Within r²SCAN, Ba3MgTe4 [Pnma] is found to have a V/N of 41 Å^3/atom.

Within r²SCAN, Fe4CoRh3 [Im-3m, #229] is found to have a V/N of 13 Å^3/atom.

Within r²SCAN, SrFeAsO [P4/nmm, #129] is found to have a V/N of 21 Å^3/atom.

Li2NiFe2O5 [C2/c, #15] was studied in r2SCAN+U, where its V/N equals 9 Å^3/atom.